## Ga₃AlN₂As₂ (Cm), in the unit cell of Ga₃AlN₂P₂
DFT (r2SCAN) results
lowest Γ-point phonon frequency excluding acoustic modes (imaginary reported as negative): 52.45 cm⁻¹

## HfRu₃B (Pm3̄m)
HISS+SOC results
lowest Γ-point phonon frequency excluding acoustic modes (imaginary reported as negative): 137.5 cm⁻¹

## CaSn2Se3 (Immm)
DFT (LDA) results
lowest Γ-point phonon frequency excluding acoustic modes (imaginary reported as negative): 53.79 cm⁻¹

## PdSe2Br6 (P-1)
r2SCAN+D3(BJ) results
lowest Γ-point phonon frequency excluding acoustic modes (imaginary reported as negative): 36.94 cm⁻¹

## NbCu2 (Immm)
DFT (r2SCAN) results
lowest Γ-point phonon frequency excluding acoustic modes (imaginary reported as negative): 125.7 cm⁻¹

## SiAsS (P-1), -1.2% uniaxial strain along [100]
HSE06+D3 results
lowest Γ-point phonon frequency excluding acoustic modes (imaginary reported as negative): 115.5 cm⁻¹

## MoPt2 (Immm), -3% uniaxial strain along [010], other dimensions held
hybrid DFT (HSE06) results
lowest Γ-point phonon frequency excluding acoustic modes (imaginary reported as negative): 124.1 cm⁻¹

## Mo₃S₅Te (P3m1)
rVV10 results
lowest Γ-point phonon frequency excluding acoustic modes (imaginary reported as negative): 19.29 cm⁻¹

## BaPdHgGa (R3m)
WC results
lowest Γ-point phonon frequency excluding acoustic modes (imaginary reported as negative): 71.82 cm⁻¹

## Sc₃Hf₂AlRh₆ (Immm), (010) in-plane biaxial strain of -1.2%
MACE-MPA-0 (machine-learned potential) results
lowest Γ-point phonon frequency excluding acoustic modes (imaginary reported as negative): 80.99 cm⁻¹

## RuCo3Al4 (P4/mmm)
HISS results
lowest Γ-point phonon frequency excluding acoustic modes (imaginary reported as negative): 127.4 cm⁻¹

## CdN₆ (C2)
DFT (r2SCAN) results
lowest Γ-point phonon frequency excluding acoustic modes (imaginary reported as negative): 52.58 cm⁻¹
direction-averaged optical dielectric constant: 3.329
orientationally averaged refractive index in the long-wavelength limit: 1.825